Ti$_{2}$GeN (space group #194)
functional: r2SCAN meta-GGA
colour CIELAB (L*): 78
colour CIELAB (a*): -3
colour CIELAB (b*): 4
colour CIELAB (C*): 5

Hf$_{5}$ZrC$_{4}$ (hafnium zirconium carbide) (space group #12)
functional: r2SCAN meta-GGA
states at Fermi level with spin-orbit coupling: 0.59 per eV per atom
cohesive energy with spin-orbit coupling: 7.46 eV/atom

Y-Mg-Co compound Y$_{3}$Mg$_{3}$Co (space group #227)
functional: r2SCAN meta-GGA
reflectance (450 nm): 56 %
reflectance (550 nm): 59 %
reflectance (633 nm): 63 %
reflectance (650 nm): 64 %

Ce$_{2}$PdCuSb$_{4}$ (cerium palladium copper antimonide) (space group #115)
functional: r²SCAN+rVV10
volume: 24.0 Å³/atom